Relaxed structures from a DFT study of a free-standing (001) film of 6 cation layers cut from antipolar orthorhombic (Pbca) HfO2; indexed on a 10.0 × 5.2 × 5.0 Å cell, at +1.5% biaxial strain, bare

They can include metastable forms, forms that only their symmetry keeps from distorting, and reference structures, such as a clean host or a free molecule. Many lattices were held, and may come from another functional. Learned potentials proposed many of the starting structures, and made any amorphous part.

A film (24 Hf and 48 O atoms), relaxed in r2SCAN+rVV10:
72
Lattice="5.2936 0 0 0 10.1261 0 0 0 29.2" pbc="T T F"
O 1.881 8.26 6.998
O 4.249 0.341 7.24
O 2.064 5.358 7.285
O 1.137 2.651 7.464
Hf 0.994 6.862 7.994
Hf 3.121 9.19 8.218
Hf 0.075 1.376 8.475
Hf 2.236 3.877 8.554
O 4.629 7.865 8.821
O 1.677 0.251 9.181
O 3.884 2.605 9.4
O 0.959 5.209 9.592
O 1.892 7.687 9.567
O 3.588 5.064 9.709
O 4.185 0.092 9.822
O 1.253 2.627 10.153
Hf 5.013 3.979 10.735
Hf 5.266 8.656 10.719
Hf 2.698 1.178 10.865
Hf 2.441 6.171 10.966
O 3.574 7.745 11.556
O 1.409 9.869 11.789
O 0.825 7.199 11.877
O 4.357 2.578 12.209
O 1.37 4.706 12.157
O 3.982 5.158 12.185
O 4.114 10.047 12.156
O 1.915 2.012 12.707
Hf 0.192 0.995 13.225
Hf 2.864 8.727 13.26
Hf 2.849 3.749 13.369
Hf 0.249 6.059 13.51
O 2.048 7.01 14.155
O 4.543 7.725 14.162
O 1.295 9.695 14.434
O 4.091 5.017 14.634
O 3.848 10.081 14.566
O 1.351 4.632 14.768
O 0.597 1.947 15.045
O 3.395 2.663 15.04
Hf 2.396 0.997 15.69
Hf 5.09 8.814 15.832
Hf 5.076 3.664 15.941
Hf 2.453 6.059 15.975
O 0.731 7.077 16.494
O 3.956 0.096 17.015
O 3.826 4.987 17.045
O 3.583 7.643 16.994
O 1.275 9.772 17.044
O 1.818 2.139 17.322
O 1.237 4.809 17.412
O 4.363 2.683 17.645
Hf 0.204 1.11 18.235
Hf 5.239 6.244 18.335
Hf 2.672 3.595 18.481
Hf 2.925 9.044 18.467
O 1.391 7.694 19.049
O 3.75 5.159 19.379
O 4.349 0.004 19.491
O 1.685 0.149 19.609
O 0.753 2.628 19.632
O 4.053 7.671 19.802
O 0.964 5.319 20.02
O 3.31 2.804 20.379
Hf 0.408 8.943 20.647
Hf 2.567 6.443 20.725
Hf 4.815 4.131 20.983
Hf 1.649 1.803 21.206
O 1.508 7.719 21.738
O 0.579 0.299 21.915
O 3.687 5.407 21.961
O 0.763 3.201 22.202

A film (24 Hf and 48 O atoms), relaxed in r2SCAN+rVV10:
72
Lattice="5.2936 0 0 0 10.1261 0 0 0 29.3" pbc="T T F"
O 1.821 8.386 6.978
O 4.042 0.598 7.328
O 1.972 5.471 7.26
O 0.992 2.799 7.525
Hf 0.915 6.98 7.945
Hf 2.984 9.357 8.241
Hf 5.198 1.582 8.573
Hf 2.113 4.038 8.601
O 4.544 8.033 8.723
O 1.436 0.327 9.219
O 3.71 2.766 9.525
O 1.803 7.866 9.535
O 0.866 5.415 9.571
O 3.491 5.259 9.719
O 3.986 0.193 9.949
O 1.072 2.809 10.148
Hf 0.006 8.817 10.567
Hf 4.933 4.21 10.77
Hf 2.469 1.323 10.927
Hf 2.432 6.45 10.986
O 3.529 8.087 11.621
O 0.985 0.098 11.741
O 0.765 7.42 11.826
O 1.354 4.969 12.086
O 3.929 5.455 12.196
O 3.661 0.449 12.444
O 4.386 2.951 12.372
O 1.778 2.322 12.669
Hf 0.071 1.239 13.296
Hf 2.779 3.949 13.351
Hf 0.214 6.274 13.454
Hf 2.98 8.942 13.493
O 1.964 7.251 14.229
O 4.638 7.952 14.208
O 1.35 9.998 14.381
O 1.271 4.859 14.629
O 4.026 5.273 14.671
O 3.947 0.134 14.919
O 0.658 2.18 15.091
O 3.332 2.881 15.071
Hf 2.317 1.19 15.807
Hf 5.083 3.858 15.846
Hf 2.517 6.183 15.95
Hf 5.226 8.893 16.004
O 3.519 7.81 16.631
O 0.911 7.181 16.928
O 1.637 9.682 16.856
O 1.368 4.677 17.104
O 3.943 5.163 17.214
O 4.532 2.712 17.474
O 4.313 10.034 17.559
O 1.768 2.045 17.678
Hf 2.865 3.682 18.314
Hf 2.828 8.809 18.373
Hf 0.364 5.922 18.53
Hf 5.291 1.315 18.733
O 4.225 7.323 19.152
O 1.311 9.939 19.351
O 1.806 4.873 19.581
O 4.431 4.717 19.728
O 3.493 2.266 19.765
O 1.588 7.366 19.775
O 3.861 9.806 20.081
O 0.752 2.098 20.577
Hf 3.184 6.093 20.698
Hf 0.099 8.549 20.726
Hf 2.313 0.774 21.059
Hf 4.382 3.152 21.355
O 4.306 7.332 21.774
O 3.325 4.661 22.04
O 1.255 9.534 21.971
O 3.476 1.745 22.322

A film (24 Hf and 48 O atoms), relaxed in r2SCAN+rVV10:
72
Lattice="5.2936 0 0 0 10.1261 0 0 0 29.2" pbc="T T F"
O 4.201 1.094 7.001
O 1.805 6.045 7.096
O 1.796 8.884 7.081
O 1.515 3.101 7.244
Hf 0.817 7.516 8.032
Hf 3.048 10.054 8.021
Hf 0.1 2.167 8.175
Hf 2.289 4.592 8.308
O 4.172 3.701 8.633
O 4.461 8.703 8.572
O 1.414 0.793 9.152
O 1.003 5.896 9.457
O 3.577 5.881 9.58
O 4.009 0.97 9.666
O 1.451 8.314 9.821
O 1.21 3.271 9.892
Hf 4.96 4.656 10.469
Hf 5.163 9.578 10.47
Hf 2.41 1.786 10.841
Hf 2.392 6.806 10.92
O 3.671 3.316 11.317
O 3.785 8.363 11.287
O 1.312 0.226 11.792
O 1.267 5.272 11.923
O 3.976 5.715 12.146
O 4.009 0.627 12.171
O 1.609 2.563 12.64
O 1.582 7.696 12.652
Hf 2.856 4.169 13.096
Hf 2.907 9.246 13.093
Hf 0.22 1.324 13.48
Hf 0.226 6.382 13.503
O 4.282 2.933 13.904
O 4.281 7.995 13.909
O 1.358 9.92 14.426
O 1.353 4.837 14.486
O 3.931 5.29 14.714
O 3.925 0.207 14.773
O 1.003 2.133 15.291
O 1.002 7.194 15.295
Hf 5.058 3.746 15.696
Hf 5.065 8.804 15.719
Hf 2.377 0.882 16.106
Hf 2.429 5.959 16.104
O 3.702 2.432 16.547
O 3.676 7.565 16.559
O 1.276 9.501 17.029
O 1.308 4.413 17.053
O 4.017 4.856 17.276
O 3.973 9.902 17.407
O 1.499 1.765 17.912
O 1.613 6.812 17.882
Hf 2.891 3.322 18.28
Hf 2.874 8.342 18.358
Hf 0.121 0.55 18.73
Hf 0.323 5.473 18.73
O 4.073 6.857 19.308
O 3.833 1.815 19.379
O 1.275 9.158 19.533
O 1.707 4.247 19.619
O 4.281 4.233 19.742
O 3.869 9.335 20.048
O 0.823 1.426 20.628
O 1.111 6.427 20.566
Hf 2.994 5.537 20.891
Hf 5.183 7.962 21.025
Hf 2.235 0.073 21.179
Hf 4.467 2.612 21.168
O 3.767 7.029 21.956
O 3.488 1.244 22.118
O 3.478 4.084 22.103
O 1.082 9.034 22.199
